{"compound": "AsBaGaO", "space_group": "P6_3mc", "system": "T/K = 300", "method": "r²SCAN", "single-grain lattice thermal conductivity κ_l (a axis, 100 nm grain) [W/m-K]": 5.2, "lattice thermal conductivity along the b axis within a single 100 nm grain [W/m-K]": 5.2, "lattice thermal conductivity along the c axis within a single 100 nm grain [W/m-K]": 2.2}
{"compound": "PdSb2O6", "space_group": "P42/mnm", "method": "r²SCAN", "E_hull [meV atom⁻¹]": 0.0, "cohesive energy per atom [eV atom⁻¹]": 4.15, "crystallographic density D_x [g/cm3]": 6.89, "E_form (SOC) [eV atom⁻¹]": -1.224}
{"compound": "AsCuO4Pb", "space_group": "P-1", "method": "r²SCAN", "frequency of the highest polar LO mode [cm⁻¹]": 867}
{"compound": "Ba3F3Se", "space_group": "R-3", "method": "r²SCAN and r²SCAN+rVV10", "frequency of the highest polar LO mode [cm⁻¹]": 300}
{"compound": "Al2GeTe4", "space_group": "I-4", "method": "r²SCAN and r²SCAN+rVV10", "remark": "signs depend on the cell's orientation", "electronic part of the linear electro-optic coefficient r51 [pm/V]": -0.91, "electronic part of the linear electro-optic coefficient r41 [pm/V]": 0.17, "electronic part of the linear electro-optic coefficient r13 [pm/V]": -0.74, "electronic part of the linear electro-optic coefficient r63 [pm/V]": 0.14}
{"compound": "In2AlAs3", "space_group": "I-4m2", "system": "at 300 K", "method": "r²SCAN+rVV10", "cubic anharmonicity of the forces at classical thermal amplitudes as a percentage of the harmonic term": 17, "100 × τ_4ph⁻¹/τ_total⁻¹ for heat-carrying modes": 15, "coherence contribution to lattice thermal conductivity in percent": 0.00}
{"compound": "Cd3BeTe4 (cadmium beryllium telluride)", "space_group": "I-42m", "method": "HSE06 + spin-orbit coupling", "S_a (undoped, 900 K) [μV/K]": -628, "Seebeck coefficient S_c of the undoped material at 900 K [μV/K]": -555}
{"compound": "Sm-Rh-Sn compound SmRhSn", "space_group": "P-62m", "method": "r²SCAN", "vibrational free energy at 50 K [meV atom⁻¹]": 20, "vibrational free energy at 100 K [meV atom⁻¹]": 14, "vibrational free energy at 200 K [meV atom⁻¹]": -13, "vibrational free energy at 298 K [meV atom⁻¹]": -51, "vibrational free energy at 600 K [meV atom⁻¹]": -212, "vibrational free energy at 1000 K [meV atom⁻¹]": -486}
{"compound": "B12BrCs3H12", "space_group": "R-3m", "system": "hole-type charge carriers", "method": "HSE06 + spin-orbit coupling", "thermoelectric power at 900 K and a carrier density of 1e+18 cm⁻³ [μV/K]": 782, "thermoelectric power at 900 K and a carrier density of 1e+19 cm⁻³ [μV/K]": 583, "thermoelectric power at 900 K and a carrier density of 1e+20 cm⁻³ [μV/K]": 384, "thermoelectric power at 900 K and a carrier density of 1e+21 cm⁻³ [μV/K]": 182}
{"compound": "Na2Se2O7", "space_group": "P-1", "method": "r²SCAN", "remark": "without LO-TO splitting", "maximum zone-center phonon frequency (no LO-TO splitting) [cm⁻¹]": 973}
{"compound": "In4AsP3", "space_group": "Amm2", "method": "r²SCAN and r²SCAN+rVV10", "static dielectric constant ε_0": 13.2}
{"compound": "magnesium phosphide", "space_group": "P4_2/nmc", "system": "T/K = 600", "method": "r²SCAN", "single-grain lattice thermal conductivity κ_l (a axis, 100 nm grain) [W/m-K]": 2.1, "lattice thermal conductivity along the b axis within a single 100 nm grain [W/m-K]": 2.1, "lattice thermal conductivity along the c axis within a single 100 nm grain [W/m-K]": 1.9}
{"compound": "B3KO9Sr4", "space_group": "Ama2", "method": "r²SCAN", "electron Fröhlich coupling constant": 3.00, "polaronic binding energy of a conduction electron [meV]": 157, "polaron-renormalized electron effective mass [mₑ]": 0.95, "effective longitudinal optical phonon frequency [meV]": 50}
{"compound": "CSi7", "space_group": "P-43m", "system": "hole-type charge carriers", "method": "HSE06 + spin-orbit coupling", "thermoelectric power at 300 K and a carrier density of 1e+18 cm⁻³ [μV/K]": 444, "thermoelectric power at 300 K and a carrier density of 1e+19 cm⁻³ [μV/K]": 284, "thermoelectric power at 300 K and a carrier density of 1e+20 cm⁻³ [μV/K]": 129, "thermoelectric power at 300 K and a carrier density of 1e+21 cm⁻³ [μV/K]": 40}
{"compound": "beryllium telluride", "space_group": "R-3m", "method": "r²SCAN+rVV10", "c_v at 298 K [kJ/(kg K)]": 0.311}
{"compound": "CuZn2AlTe4 (copper zinc aluminum telluride)", "space_group": "I-42m", "method": "r²SCAN+rVV10", "u_rms of Cu along c at 298 K [angstrom]": 0.126, "rms displacement of Cu perpendicular to c at 298 K [angstrom]": 0.127, "u_rms of Zn along c at 298 K [angstrom]": 0.120, "rms displacement of Zn perpendicular to c at 298 K [angstrom]": 0.120, "u_rms of Al along c at 298 K [angstrom]": 0.104, "rms displacement of Al perpendicular to c at 298 K [angstrom]": 0.106}
{"compound": "two-layer pseudowollastonite (calcium metasilicate)", "system": "n-type conduction", "method": "HSE06 + spin-orbit coupling", "thermoelectric power at 600 K and a carrier density of 1e+18 cm⁻³ [μV/K]": -488, "thermoelectric power at 600 K and a carrier density of 1e+19 cm⁻³ [μV/K]": -292, "thermoelectric power at 600 K and a carrier density of 1e+20 cm⁻³ [μV/K]": -119}
{"compound": "B6C", "space_group": "R-3m", "system": "T/K = 300", "method": "r²SCAN", "frequency at which the normalised accumulated lattice thermal conductivity reaches 50% [cm⁻¹]": 176, "frequency at which the normalised accumulated lattice thermal conductivity reaches 90% [cm⁻¹]": 357}
{"compound": "Sr2Zn2As3", "space_group": "C2/m", "method": "r²SCAN", "Sr RMS displacement per axis at 298 K [angstrom]": 0.097, "Zn RMS displacement per axis at 298 K [angstrom]": 0.107, "As RMS displacement per axis at 298 K [angstrom]": 0.090}
{"compound": "AlN", "space_group": "Fm-3m", "method": "r²SCAN", "Al RMS displacement per axis at 298 K [angstrom]": 0.053, "N RMS displacement per axis at 298 K [angstrom]": 0.053}
{"compound": "Ge3Te2Se", "space_group": "P3m1", "method": "r²SCAN+rVV10 and r²SCAN", "effective e_33 along the optimum direction [C/m2]": 3.24, "effective d_33 along the optimum direction [pC/N]": 98.7, "highest piezoelectric d constant for shear deformation [pC/N]": 192, "magnitude of the hydrostatic piezoelectric coefficient d_h [pC/N]": 40.2, "piezoelectric voltage constant g_33 maximized over crystal orientation [mV m/N]": 138, "max. thickness-mode k² [%]": 24.0}
{"compound": "half-Heusler DyNiSb", "method": "HSE06", "intrinsic carrier density at 300 K [per cm³]": 5.4e+15, "intrinsic carrier density at 600 K [per cm³]": 1.2e+18, "intrinsic carrier density at 900 K [per cm³]": 9e+18}
{"compound": "Zn2SiS4", "space_group": "I-42m", "method": "r²SCAN", "wavenumber of the most intense Raman band [cm⁻¹]": 227, "percent area of the most intense Raman band": 50, "Raman efficiency of the strongest peak [×10⁻⁹ per cm per sr]": 370, "total Raman scattering efficiency S [×10⁻⁹ per cm per sr]": 750, "isotropic average of the electronic dielectric tensor": 5.12}
{"compound": "ScInSe2", "space_group": "R-3m", "method": "r²SCAN and r²SCAN+rVV10", "static dielectric constant ε_0": 40.7}
{"compound": "Se5Sr6Te", "space_group": "C2/m", "system": "hole-type charge carriers", "method": "HSE06 + spin-orbit coupling", "thermoelectric power at 600 K and a carrier density of 1e+18 cm⁻³ [μV/K]": 590, "thermoelectric power at 600 K and a carrier density of 1e+19 cm⁻³ [μV/K]": 392, "thermoelectric power at 600 K and a carrier density of 1e+20 cm⁻³ [μV/K]": 204, "thermoelectric power at 600 K and a carrier density of 1e+21 cm⁻³ [μV/K]": 65}
{"compound": "barium platinate", "space_group": "P6_3mc", "system": "T/K = 300", "method": "r²SCAN", "frequency at which the normalised accumulated lattice thermal conductivity for 100 nm crystallites reaches 50% [cm⁻¹]": 158, "frequency at which the normalised accumulated lattice thermal conductivity for 100 nm crystallites reaches 90% [cm⁻¹]": 307}
{"compound": "lithium strontium orthosilicate", "space_group": "P3_121", "system": "T/K = 600", "method": "r²SCAN", "median heat-carrier MFP [nm]": 11, "median v_g (heat carriers) [km s⁻¹]": 3.7, "median lifetime of heat-carrying phonons [ps]": 3.2}
{"compound": "AsCaSbSrZn", "space_group": "Cmc2_1", "method": "r²SCAN+rVV10", "E_hull [meV atom⁻¹]": 0.0, "cohesive energy per atom [eV atom⁻¹]": 3.45, "crystallographic density D_x [g/cm3]": 4.83, "E_form (SOC) [eV atom⁻¹]": -1.106}
{"compound": "BaAl2SnS6 (barium aluminum tin sulfide)", "space_group": "C2/c", "system": "T/K = 300", "method": "r²SCAN+rVV10", "cubic anharmonicity of the forces at classical thermal amplitudes as a percentage of the harmonic term": 18, "100 × τ_4ph⁻¹/τ_total⁻¹ for heat-carrying modes": 6, "coherence contribution to lattice thermal conductivity in percent": 10}
{"compound": "Ca2ScAlS5 (calcium scandium aluminum sulfide)", "space_group": "Cmc2_1", "method": "r²SCAN", "remark": "signs depend on the cell's orientation", "e15 component of the piezoelectric stress tensor [C/m2]": 0.29, "e24 component of the piezoelectric stress tensor [C/m2]": 0.19, "e31 component of the piezoelectric stress tensor [C/m2]": 0.36, "e32 component of the piezoelectric stress tensor [C/m2]": 0.21, "e33 component of the piezoelectric stress tensor [C/m2]": 0.86}
{"compound": "lithium hexafluorozirconate", "space_group": "C2/c", "system": "hole-type charge carriers", "method": "HSE06 + spin-orbit coupling", "remark": "The holes are so heavy that they may hop rather than move in bands, which the calculation assumes", "thermoelectric power at 900 K and a carrier density of 1e+18 cm⁻³ [μV/K]": 872, "thermoelectric power at 900 K and a carrier density of 1e+19 cm⁻³ [μV/K]": 674, "thermoelectric power at 900 K and a carrier density of 1e+20 cm⁻³ [μV/K]": 476, "thermoelectric power at 900 K and a carrier density of 1e+21 cm⁻³ [μV/K]": 279}
{"compound": "Sn5O2(PO4)2", "space_group": "P-1", "method": "r²SCAN", "ε_inf": 3.91, "ε_ion": 6.10, "refr. index": 1.98, "optical birefringence": 0.081, "reflectance R (hν < E_g)": 0.108, "electronic polarisability [Å³ per formula unit]": 35.0}